Task: estimate the r2SCAN meta-GGA result for RbBiOsO6 (space group No. 149).
Answer: energy of formation -1.22 eV per atom

Q: What does r2SCAN meta-GGA give for ScPdIn2 (space group I4/mmm)?
A: The energy of formation is -0.62 eV per atom.

Task: estimate the r2SCAN meta-GGA result for ScCu2Sn2 (space group No. 139).
Answer: energy of formation -0.16 eV per atom

Task: estimate the r2SCAN meta-GGA result for Ti5GaSn3 (space group P63/mcm).
Answer: energy of formation -0.49 eV per atom

Q: What does r2SCAN+rVV10 give for TlErP2Se6 (space group P21)?
A: The energy of formation is -0.75 eV per atom.

Q: What does r2SCAN meta-GGA give for RbK3Ru2O8 (space group No. 164)?
A: The energy of formation is -1.43 eV per atom.

Q: What does r2SCAN meta-GGA give for BaCa2Mg2Ga2 (space group R-3m)?
A: The energy of formation is -0.32 eV per atom.

Q: What does r2SCAN meta-GGA give for Y3NiGa3Sn2 (space group No. 189)?
A: The energy of formation is -0.67 eV per atom.

Q: What does r2SCAN+rVV10 give for BaCa3S4 (space group No. 194)?
A: The energy of formation is -2.44 eV per atom.

Q: What does r2SCAN meta-GGA give for La3Cu2Al2 (space group Immm)?
A: The energy of formation is -0.27 eV per atom.

Q: What does r2SCAN meta-GGA give for AuSb2As (space group No. 8)?
A: The energy of formation is 0.00 eV per atom.

Task: estimate the r2SCAN meta-GGA result for Fe2MnAl (space group No. 123).
Answer: energy of formation -0.05 eV per atom

Q: What does r2SCAN meta-GGA give for NbAl (space group No. 65)?
A: The energy of formation is -0.35 eV per atom.

Task: estimate the r2SCAN meta-GGA result for Ta10Nb3 (space group No. 2).
Answer: energy of formation 0.00 eV per atom

Task: estimate the r2SCAN+U result for Cu2Mn3Sn(PO4)6 (space group P1).
Answer: energy of formation -2.11 eV per atom

Q: What does r2SCAN+rVV10 give for C7H6ClNO2 (space group No. 2)?
A: The energy of formation is -0.26 eV per atom.